- reaction HCOOH* + O* → HCOO* + OH* on Ru(10-15) precovered with 8.9 O per nm², A = 1.35 nm²: rev-vdW-DF2 (remark: the layer rearranges into a higher form than its reference, and a lower one may exist; the search may have missed a lower arrangement of the layer) r(O···H) of the scissile bond in the transition structure 1.33 Å, forming H-O bond distance at the TS 1.13 Å, absolute value of the transition-state imaginary frequency, frozen slab 341 cm-1, transition-state net Bader charge of the adsorbate -0.88 e
- reaction CH3OH* + F* → CH3O* + HF* on Mo(321) precovered with 10.8 F per nm², A = 1.11 nm²: rev-vdW-DF2 r(O···H) of the scissile bond in the transition structure 1.14 Å, forming H-F bond distance at the TS 1.24 Å, absolute value of the transition-state imaginary frequency, frozen slab 244 cm-1, transition-state net Bader charge of the adsorbate -0.58 e, zero-point vibrational energy correction to the forward reaction barrier -0.10 eV